When a neutral magnesium antisite on the cadmium site (site 2 of 2) in magnesium cadmium mercury telluride (Mg3Cd2HgTe6) (Cm, No. 8) (pure-element reservoirs, 36-atom supercell) is calculated with HSE, the defect formation energy is -0.89 eV.
When Ba2Au2Sn (Immm) is calculated with r²SCAN, the E_form is -0.80 eV/atom.
We ran rev-vdW-DF2 on the (11-20) facet of indium gallium phosphide (InGaP2) (P3m1, No. 156) (film 6.0 angstroms in thickness) and found that its E_vac − E_VBM is 5.68 eV.
When the (110) surface of TaRhAl2 (P4/mmm) (16.5 Å film) is calculated with SOGGA, the WF is 4.49 eV.
When a substitutional aluminum impurity at the silicon site in SrCaSiO4 (P21/m, No. 11) (1 out of 4) is calculated with HSE, the calculated largest gap near EF is 4.169 eV, the calculated HOMO-LUMO gap is 1.970 eV, the net spin magnetization integrated over the cell is 1 μ_B and the maximum spin magnetic moment on a single atom is 0.725 μ_B.
When yttrium scandium indium nitride (YSc2In3N6) (P4/mmm, No. 123) is calculated with TASK, the calculated largest gap near EF is 1.181 eV and the calculated HOMO-LUMO gap is 1.181 eV.
When the Au-Cu-Sn compound Au2Cu2Sn (P4/mbm, No. 127) is calculated with GGA-PBEsol, the density of states within about 0.2 eV of the Fermi energy is 0.238 states/eV per atom.
We ran HSE on Pb substituting for Sn in Ni2AuSn (I4/mmm) (1 in 8) (remark: doubtful) and found that its density of states within about 0.4 eV of the Fermi energy is 0.333 states/eV per atom.
When Cu3AgZn2Ge2Se8 (C2, No. 5) is calculated with PET-OMat-S (machine-learned potential), the E_form is -0.34 eV/atom.
We ran SevenNet-0 (machine-learned potential) on the (11-20) facet of Ir-Co compound IrCo (P-6m2, No. 187) (film 6.6 angstroms in thickness) and found that its specific surface energy is 2.75 J/m^2.
When a neutral chromium antisite on the iridium site (site 1 of 2) in Cr-Ir-Rh compound CrIr2Rh (I-4m2, No. 119) (32-atom supercell) is calculated with HSE (remark: doubtful), the net spin magnetization integrated over the cell is 22.28 μ_B and the maximum spin magnetic moment on a single atom is 3.163 μ_B.
We ran r²SCAN on a (100) film of BaAuNiSn2 (about 9 Å thick (on the ordered crystal's own axes), with Si for the outermost Sn) and found that its WF is 3.65 eV.
When hafnium zirconium titanium telluride (HfZrTi2Te8) (C2/m, No. 12) is calculated with DFT-LDA (remark: doubtful), the density of states within about 0.4 eV of the Fermi energy is 0.447 states/eV per atom.
We ran GGA-PBEsol on BaMnCO3F2 (P63/m, No. 176) and found that its calculated largest gap near EF is 2.027 eV and its calculated HOMO-LUMO gap is 2.027 eV.
We ran r2SCAN+rVV10 on the (110) facet of Sr-Mg-Al compound Sr4Mg3Al (P4/mmm, No. 123) (film 5.7 angstroms in thickness) and found that its density of states within about 0.2 eV of the Fermi energy is 0.872 states/eV per atom.
When the Mo-Pt-Ga compound Mo6PtGa (Pm-3, No. 200) is calculated with WC (remark: doubtful: the average over energy may be far from the value at the Fermi level itself, and can even change the other way), the density of states within about 0.4 eV of the Fermi energy is 0.702 states/eV per atom.